DFT results

Crystal	Space group	System	Method	Result
Na2TeCl6	P-31m	-	r2SCAN+rVV10	magnetization M 0.00 μ_B/atom
InOI	Pmmn, No. 59	-	r2SCAN	electronic contribution to the dielectric constant from r2SCAN 4.78
KBr<sub>3</sub>	Pnma, No. 62	-	r2SCAN+rVV10	average volume per atom 31.5 A^3/atom
AsTeI	P3m1, No. 156	gap: HSE06, wavelength: 589, thickness: 500	an independent-particle absorption spectrum (r2SCAN+rVV10, shifted to HSE06's gap)	computed optical absorption edge minus bandgap 0.12 eV; variation of the optical absorption onset with polarisation 0.00 eV; optical absorption coefficient α at 589 nm 30.71 per μm; theoretical maximum solar cell efficiency for a film 500 nm thick 28.3 %; index of refraction n for 589 nm light 4.95; refractive-index anisotropy at 589 nm 0.779